Within vdW-DF2, CO2 adsorbed on bare TiN(100) (coverage 0.86 per nm², intact) is found to have a shortest adsorbate–surface C–N distance of 1.41 Å. Within r2SCAN+rVV10, hexafluoroacetylacetone (enol) adsorbed on β-Si3N4(0001) with 6.0 NH2 and 6.0 NH per nm² (coverage 0.67 per nm², intact) (remark: at best metastable, as a reacted form is lower in r2SCAN+rVV10) is found to have a shortest adsorbate–surface C–N distance of 1.55 Å, a shortest H-bond distance r(H···O), surface N-H donor of 1.91 Å, a largest change in C-C bond length on adsorption of 0.122 Å, a largest change in d(C–O) from the free to the adsorbed molecule of 0.060 Å and a largest change in d(O–H) from the free to the adsorbed molecule of 0.030 Å.